Simulation summary

crystal  space group  functional  result
KCl5  Cm, No. 8  r²SCAN+rVV10  electron effective mass m* 2.80 m0
Sr6Sb3O2  I4/mmm, No. 139  r²SCAN+rVV10  incompressibility 45 GPa
MgHfPdZn  F-43m  r²SCAN  average partial charge on magnesium by Bader partitioning 1.58 e; average partial charge on hafnium by Bader partitioning 1.44 e; average partial charge on palladium by Bader partitioning -2.01 e; average partial charge on zinc by Bader partitioning -1.02 e
MgPdPtGa  F-43m  r²SCAN  interband contribution to ε2 at 3 eV 6.4; interband contribution to ε2 at 5 eV 6.8
K3Tl3PbBr8  R-3m, No. 166  r²SCAN shifted to the HSE06 gap + spin-orbit coupling  static refractive index n(0) 1.92; electronic dielectric constant 3.68; n(589 nm) 1.99; birefringence Δn at long wavelengths 0.023; refractive-index anisotropy at 589 nm 0.028; Abbe coefficient 16
TlMnPuCl6  P-31c, No. 163  r²SCAN+U  enthalpy of formation -1.89 eV per atom
inverse trirutile Cr2TeO6  -  r²SCAN+U shifted to the HSE06 gap  static refractive index n(0) 2.11; electronic dielectric constant 4.44; n(589 nm) 2.16; birefringence Δn at long wavelengths 0.153; refractive-index anisotropy at 589 nm 0.164; Abbe coefficient 30
Zn7Ga4Al  P-3m1, No. 164  r²SCAN  λ_dip (reflectance) 520 nm; reflectivity at the dip wavelength 82 %